{"compound": "ordered Hf₀.₅Ti₀.₅O₂", "space_group": "No. 6", "system": "using the HfZrO₄ cell parameters", "method": "HSE06", "calculated minimum direct band gap [eV]": 4.056}
{"compound": "LiIn2S3I", "space_group": "Cm", "method": "HSE12s", "calculated minimum direct band gap [eV]": 2.373}
{"compound": "ordered CdSiSb₀.₅P₀.₅As", "space_group": "No. 5", "method": "r²SCAN", "calculated minimum direct band gap [eV]": 0.931}
{"compound": "Au₂ZnSiS₂Te₂", "space_group": "No. 5", "method": "HSE06", "calculated minimum direct band gap [eV]": 2.321, "median energy of optical transitions [eV]": 4.966}
{"compound": "ZnSc₂HfO₆", "space_group": "No. 187", "method": "HSE06", "remark": "doubtful", "calculated minimum direct band gap [eV]": 1.189}
{"compound": "HgCd₂S₂Se", "space_group": "No. 160", "method": "vdW-DF-cx", "calculated minimum direct band gap [eV]": 0.201}
{"compound": "tetragonal rutile stannic oxide", "system": "+1.6% strain along [110], no Poisson relaxation", "method": "PBEsol", "calculated minimum direct band gap [eV]": 0.862, "measured": "unstrained SnO2 (rutile, P42/mnm): band gap 3.7 eV (0 K)"}
{"compound": "C₄H₉NO₄Se", "space_group": "No. 7", "system": "biaxially strained by +1.6% in the (001) plane", "method": "DD-r2SCANH", "calculated minimum direct band gap [eV]": 7.405}